Crystal, Symmetry, System, Theory, Remark, Result, experiment
GaAl5N5P, "P3m1, No. 156", "cadmium-for-aluminum substitution (site 2 of 5), 1/15 substitution", PBE, -, average DOS within approximately ±0.4 eV of the Fermi level 0.029 states/eV per atom, -
TiSnSSe3, Pm, -, LDA, -, average DOS within approximately ±0.4 eV of the Fermi level 0.345 states/eV per atom, -
TaNbN2, "Amm2, No. 38", +3% biaxial strain in the (11-20) plane, PBEsol, -, average DOS within approximately ±0.4 eV of the Fermi level 0.194 states/eV per atom, -
Ti5C2N3, "R-3m, No. 166", "neutral titanium vacancy defect (site 2 of 3), 40-atom simulation cell", PBEsol, -, average DOS within approximately ±0.4 eV of the Fermi level 0.267 states/eV per atom, -
AlCu, P-1, -, PBE, -, average DOS within approximately ±0.4 eV of the Fermi level 0.213 states/eV per atom, -
TaS2 (tantalum disulfide), -, isolated sheet, rev-vdW-DF2, -, average DOS within approximately ±0.4 eV of the Fermi level 0.459 states/eV per atom, -
NaSb2, Fd-3m, -, PBEsol, doubtful, average DOS within approximately ±0.4 eV of the Fermi level 0.249 states/eV per atom, -
Sn2GeSi, "P3m1, No. 156", "neutral germanium vacancy defect (next to 4 Si), 32-atom simulation cell", PBEsol+D3(BJ), -, average DOS within approximately ±0.4 eV of the Fermi level 0.229 states/eV per atom, -
calcite-type iron borate, -, -, r²SCAN+rVV10, not the ground state, average DOS within approximately ±0.4 eV of the Fermi level 0.037 states/eV per atom; spin polarisation in the vicinity of the Fermi level -18.67 %; maximum site-projected spin moment 4.213 μ_B, "ordered moment 4.7 μB (for Fe, 77 K)"
PbGe5, "C2/m, No. 12", -, RPBE+D3, -, average DOS within approximately ±0.4 eV of the Fermi level 0.199 states/eV per atom, -
MoNbSe4, "P-6m2, No. 187", "neutral molybdenum antisite on the niobium site, 24-atom simulation cell", GFN1-xTB (tight binding), doubtful: it relaxed to a cell whose proportions differ from the given one's by over 8%, average DOS within approximately ±0.4 eV of the Fermi level 0.429 states/eV per atom, -
HfSiO, "P4/nmm, No. 129", "selenium-for-oxygen substitution, 1/8 substitution", LDA, -, average DOS within approximately ±0.4 eV of the Fermi level 0.238 states/eV per atom, -
Ta2W3CN4, "P-6m2, No. 187", "oxygen-for-nitrogen substitution (next to 6 W), x_O = 8.33%", r2SCAN, -, average DOS within approximately ±0.4 eV of the Fermi level 0.333 states/eV per atom, -
Ti3Zn3N, Fd-3m, "O substituting for N, 1 in 4", r2SCAN, -, average DOS within approximately ±0.4 eV of the Fermi level 0.653 states/eV per atom, -
TaNb3Se8, "P2/m, No. 10", -, r2SCAN, -, average DOS within approximately ±0.4 eV of the Fermi level 0.610 states/eV per atom, -
hexagonal close-packed osmium, -, "substitutional ruthenium atom, 1/36 substitution", PW91, -, average DOS within approximately ±0.4 eV of the Fermi level 0.575 states/eV per atom, -